First-principles data

crystal; symmetry; system; experiment; functional; remark; EA [eV]
Ba2CdAsBi(100) surface; Cmc21, No. 36; 7.1 Å thick film; -; HSE06 hybrid DFT; -; 3.08
Hf4S7Se; Cm, No. 8; ultrathin sheet, 1L; -; MS0; -; 5.06
orthorhombic beryllium silicon nitride(010) surface; -; 11.5 Å thick film; -; DFT (PBEsol); -; 3.07
lutetium orthoniobate(001) surface; C2/m, No. 12; 13.5 Å thick film; -; vdW-DF-cx; -; 3.92
Ca2HgBr6; C2/m, No. 12; ultrathin sheet, 3 monolayers; -; TASK; -; 4.63
P2WO8; P-3m1; sheet, 1 layer; -; rVV10; -; 8.00
RaSb2O6(10-11) surface; P-31m, No. 162; 11.0 Å thick film; -; r2SCAN meta-GGA; doubtful: the cell isn't fully relaxed; 3.99
SrH4N2; I41/amd; (110) surface, 9.6 Å film; -; r2SCAN meta-GGA; -; 1.54
AgP3O8(110) surface; C2/m, No. 12; 4.1 Å thick film; -; r2SCAN+D3(BJ)-ATM; -; 3.40
ScTiTaO6(100) surface; P42nm, No. 102; 7.1 Å thick film; -; HSE06 hybrid DFT; -; 4.52
MgCdSe2(010) surface; Cm, No. 8; 4.3 Å thick film; -; r2SCAN meta-GGA; -; 3.44
AgGaTe2; P21/c; (010) surface, 8.2 Å film; -; r2SCAN meta-GGA; -; 3.92
Pb5HgTe6(010) surface; C2/m, No. 12; 6.8 Å thick film; -; HISS; -; 4.34
Sn3S4Se2; C2/m, No. 12; ultrathin sheet, 1L; -; rev-vdW-DF2; -; 5.44
CdPbO3(10-11) surface; R-3, No. 148; 9.3 Å thick film; -; DFT-LDA; -; 6.37
Zr3S2Se4; -; sheet; -; r2SCAN+D3(BJ)-ATM; -; 5.16
NaAg4Cl5; I4/mmm; (100) surface, 7.7 Å film; -; DFT (PBEsol); -; 4.16
FrRb4H5; Immm; (100) surface, 8.5 Å film; -; HISS; -; 0.69
BaTiO3; C2/m; (100) surface, 12.9 Å film; BaTiO3 (P4mm): electron affinity = 3.82 eV; r2SCAN+D3(BJ)-ATM; -; 1.46
InAl3P2Sb2(11-20) surface; P3m1, No. 156; 10.4 Å thick film; -; HISS+SOC; -; 3.74
Mg3SSe2(100) surface; Immm, No. 71; 7.6 Å thick film; -; DFT (PBEsol); -; 3.71
HgMgTe2; R3m; (11-20) surface, 9.2 Å film; -; r2SCAN meta-GGA; -; 3.98
NaTl2CrCl6(11-20) surface; P-3m1, No. 164; 13.8 Å thick film; -; r2SCAN meta-GGA; -; 4.50
CdClI; P21/m; sheet, 3 layers; -; PBEsol+D3; -; 3.91
BaTlAs(11-20) surface; P3m1, No. 156; 6.9 Å thick film; -; DFT-LDA; -; 2.94
Hf5Se6Te4; -; ultrathin sheet; -; BEEF-vdW; -; 5.02
MnPd2O6; P-31m; sheet, 2 layers; -; HSE06 hybrid DFT; -; 6.18
In4Se3S; Pm, No. 6; ultrathin sheet, 2 monolayers; -; r2SCAN+rVV10; doubtful; 4.54
cadmium(II) selenide(001) surface; P42/mnm, No. 136; 8.6 Å thick film; CdSe (P63mc): electron affinity = 4.95 eV (approximate value); DFT (PBEsol); -; 4.27
CdIn4Sb4S(11-20) surface; R3m, No. 160; 6.8 Å thick film; -; SG4; -; 4.19
Pt3Se4Te2; Cm, No. 8; ultrathin sheet, 2 monolayers; -; rVV10; doubtful; 4.41
KHg2AlS4(100) surface; I222, No. 23; 12.8 Å thick film; -; HSEsol+SOC; -; 3.69